Computed values

Within PBEsol, Sn3CSi8 [Cm] is found to have a K0 of 84 GPa.